DFT results

With scalar-relativistic r2SCAN, we obtain for a pair of neutral H and Ca atoms in vacuum (lowest-lying state found, unrestricted orbitals) a ⟨S²⟩ at 1.2 Å of 0.75, a ⟨S²⟩ at 1.3 Å of 0.75, a ⟨S²⟩ at 1.4 Å of 0.75 and a ⟨S²⟩ at 1.5 Å of 0.75.